Calculated properties

* m-HfO2, barium–sulfur defect pair (Ba_{Hf}–S_{O}), charge +2, at a 3-fold site of O, C1 symmetry, atom: the defect's S, with 2 O, 3 Hf and 1 Ba as neighbours: DFT (r2SCAN) Einstein frequency along the stiffest axis (all other atoms fixed) 544 1/cm, ν̃_E (intermediate-stiffness axis, all other atoms fixed) 478 1/cm, single-atom vibrational frequency in the softest direction with all other atoms frozen 405 1/cm
* cubic Sc2O3, aluminum–vacancy defect pair (Al_{Sc}–V_{O}), charge +2, C1 symmetry, atom: the defect's Al, with 5 O as neighbours: RPBE at r²SCAN's lattice (remark: the structure may be metastable in r2SCAN) Einstein frequency along the stiffest axis (all other atoms fixed) 453 1/cm
* 2H-WS2 [P63/mmc], carbon–molybdenum defect pair (C_{S}–Mo_{W}), 2H polytype, at the measured lattice, charge 0, Cs symmetry, atom: the defect's C, with 2 W and 1 Mo as neighbours: DFT (r2SCAN) Einstein frequency along the stiffest axis (all other atoms fixed) 654 1/cm, ν̃_E (intermediate-stiffness axis, all other atoms fixed) 628 1/cm, single-atom vibrational frequency in the softest direction with all other atoms frozen 604 1/cm
* θ-Al2O3, silicon–silicon defect pair (Si_{Al}–Si_{Al}), charge 0, Cs symmetry, atom: the other of the defect's two Si, with 4 O and 1 Si as neighbours: PBEsol at r²SCAN's lattice Einstein frequency along the stiffest axis (all other atoms fixed) 543 1/cm
* alpha-quartz GeO2 [P3121], aluminum–silicon defect pair (Al_{Ge}–Si_{Ge}), charge -1, C1 symmetry, atom: the defect's Al, with 4 O as neighbours: DFT (r2SCAN) Einstein frequency along the stiffest axis (all other atoms fixed) 573 1/cm, ν̃_E (intermediate-stiffness axis, all other atoms fixed) 523 1/cm, single-atom vibrational frequency in the softest direction with all other atoms frozen 517 1/cm
* C [Fd-3m], magnesium–carbon defect pair (Mg_{C}–C_{i}), charge -2, C1 but nearly Cs symmetry, atom: the defect's C, with 4 C and 1 Mg as neighbours: DFT (r2SCAN) (remark: the defect has a further local mode, which wasn't calculated) Einstein frequency along the stiffest axis (all other atoms fixed) 1125 1/cm, ν̃_E (intermediate-stiffness axis, all other atoms fixed) 956 1/cm, single-atom vibrational frequency in the softest direction with all other atoms frozen 905 1/cm
* AlN, carbon–titanium defect pair (C_{N}–Ti_{Al}), charge -1, Cs symmetry, atom: the defect's C, with 3 Al and 1 Ti as neighbours: RPBE at r²SCAN's lattice Einstein frequency along the stiffest axis (all other atoms fixed) 760 1/cm
* ZnTe, chlorine atom occupying a tellurium lattice site, charge +1, C3v symmetry, atom: the defect's Cl, with 3 Zn as neighbours: RPBE at r²SCAN's lattice Einstein frequency along the stiffest axis (all other atoms fixed, 64-site supercell, single k-point) 127 1/cm
* 4H-SiC [P63mc], Si on C's site next to Ti on Si's site, 4H polytype, charge +3, Cs symmetry, atom: the defect's Si, with 4 C, 1 Ti and 3 Si as neighbours: DFT (r2SCAN) (remark: the ground state's spin is unsure) Einstein frequency along the stiffest axis (all other atoms fixed) 571 1/cm, ν̃_E (intermediate-stiffness axis, all other atoms fixed) 520 1/cm, single-atom vibrational frequency in the softest direction with all other atoms frozen 479 1/cm